DFT-HSE06 predicts that a neutral S monovacancy (site 5 of 6) in Cd$_2$Zn$_5$S$_6$Se (space group #160) (42-atom supercell) has an average outward relaxation of the first-neighbor shell around the defect of -0.179 Å and a largest host-atom relaxation distance of 0.892 Å.
HSE12 predicts that Au$_4$Sn$_3$ (space group #220) has a N(E) within ~0.4 eV of E$_F$ of 0.302 states/eV per atom.
DFT-HSE06 gives a (001)-oriented slab of Rb (roughly 11 angstroms thick) a calculated band-gap energy of 0.00 eV.
DFT-HSE06 predicts that ThCd2 (space group P6/mmm) (remark: doubtful: it includes the strain energy of another functional's geometry) has a formation energy per atom of -0.22 eV atom⁻¹.
DFT-HSE06 gives the (001) surface of NbRh (space group P2/m) (11.3 Å film) a N(E) within ~0.2 eV of E$_F$ of 0.571 states/eV per atom.
vdW-DF2 gives a neutral Rh antisite on the Ge site (9-fold site) in ZrRh$_6$Ge$_4$ (space group #187) (relative to the pure elements, supercell of 33 atoms) (remark: doubtful: it includes the strain energy of another functional's geometry) a defect formation energy of 3.40 eV.
vdW-DF-cx predicts that a neutral Sb vacancy (site 2 of 5) in Sb10Se3 (space group R-3m) (52-atom cell) has a N(E) within ~0.4 eV of E$_F$ of 0.236 states/eV per atom.
DFT-PBEsol gives Ba replacing K in K$_2$NaRhH$_6$ (space group #164) (1 of 12 replaced) a substitutional energy of -0.18 eV.
DFT-HSE06 gives the (100) surface of MgZnO2 (space group Pmma) (6.4 Å film) a surface energy of 0.83 J/m^2.
DFT-HSE06 gives the (110) face of FeCoPt$_4$Ni$_4$ (space group #99) (d$_{slab}$ = 3.8 Å) (remark: doubtful: it includes the strain energy of another functional's geometry) a surface energy of 1.95 J/m^2.
r²SCAN+SOC gives the (001) face of PtPd$_8$Sn$_2$ (space group #71) (d$_{slab}$ = 17.8 Å) a work function of 4.80 eV.
DFT-PBEsol predicts that CuIrS$_2$ (space group #12) has a volume of 16.3 Å³ per atom.
In the lab, undoped ZnTiO3 (R-3) shows a band gap of 3.06 eV. DD-r²SCANH gives Mg replacing Zn in LiNbO3-type ZnTiO$_3$ (space group #161) (1 of 8 replaced) a calculated largest energy gap near the Fermi level of 5.006 eV and a calculated E$_{gap}$ (HOMO-LUMO) of 5.006 eV.
DFT-PBEsol gives Y substituting for Hf (4-fold site) in Hf6PdAs2 (space group P31m) (1 in 18) a N(E) within ~0.4 eV of E$_F$ of 0.630 states/eV per atom.
DFT (LDA) predicts that the neutral Ge self-interstitial in Ge$_5$Si$_2$C (space group #35) (32-atom supercell) has a N(E) within ~0.4 eV of E$_F$ of 0.230 states/eV per atom.
HSE03 gives AgCu$_3$ (space group #123) a N(E) within ~0.2 eV of E$_F$ of 0.232 states/eV per atom.
HISS gives Ag substituting for Au in TiAu2Al (space group Fm-3m) (1 in 16) a N(E) within ~0.4 eV of E$_F$ of 0.320 states/eV per atom.
HSE12s gives the (101) face of NiFe (space group #141) (d$_{slab}$ = 12.5 Å) (remark: doubtful) a work function of 3.92 eV.
DFT-r2SCAN predicts that a neutral Ga antisite on the Pt site (site 1 of 3) in Ca$_2$MnPt$_4$Ga$_3$ (space group #115) (30-atom supercell) has an average outward relaxation of the first-neighbor shell around the defect of 0.037 Å and a largest host-atom relaxation distance of 0.047 Å.
GW (G₀W₀@r²SCAN) predicts that Zr replacing Hf in HfTi$_3$Si$_2$C$_6$ (space group #156) (1 of 4 replaced) has a calculated largest energy gap near the Fermi level of 1.153 eV and a calculated E$_{gap}$ (HOMO-LUMO) of 1.153 eV.
HISS gives a neutral Nb antisite on the Mo site in NbW$_5$Mo$_2$ (space group #139) (32-atom supercell) a N(E) within ~0.4 eV of E$_F$ of 0.304 states/eV per atom.
HSE06+D3(BJ) predicts that B replacing Sn in alpha-SnO (1 of 16 replaced) has a substitutional energy of 0.05 eV.
r²SCAN+D3(BJ) gives Ca$_3$GeN$_3$ (space group #148) a calculated E$_{gap}$ (HOMO-LUMO) of 0.775 eV.
PET-OMat-S (machine-learned potential) predicts that a neutral In monovacancy in Cs$_2$RbInI$_4$ (space group #10) (relative to the pure elements, supercell of 32 atoms) has a defect formation energy of 0.63 eV.
r²SCAN+D3(BJ) predicts that P substituting for C (site 1 of 2) in Ti2CN (space group P-1) (1 in 6) has a substitutional energy of 1.99 eV.
r²SCAN+SOC gives a neutral Se monovacancy (site 1 of 6) in Cd$_7$Se$_6$Te (space group #160) (relative to the pure elements, supercell of 42 atoms) (remark: doubtful: it includes the strain energy of another functional's geometry) a defect formation energy of 2.98 eV.
DFT-PBEsol gives the (100) face of InGa$_2$AsSb$_2$ (space group #44) (d$_{slab}$ = 8.6 Å) an electron affinity of 3.97 eV.
DFT (LDA) gives the (010) face of Be$_2$ZnTe$_3$ (space group #9) (d$_{slab}$ = 6.1 Å) an electron affinity of 3.88 eV.
DFT-r2SCAN predicts that Cs$_2$Br$_2$Cl$_3$F (space group #156) has a CBM effective mass of 1.31 mₑ.
DFT-PBEsol gives the (10$\bar{1}$0) face of MgSc$_2$B$_6$ (space group #191) (d$_{slab}$ = 14.0 Å) a calculated band-gap energy of 0.00 eV.
r²SCAN+SOC predicts that In replacing Al in Au$_7$Al$_3$ (space group #186) (1 of 12 replaced) has a N(E) within ~0.4 eV of E$_F$ of 0.273 states/eV per atom.
SCAN predicts that ScZrSe$_3$ (space group #188) has a N(E) within ~0.4 eV of E$_F$ of 0.278 states/eV per atom.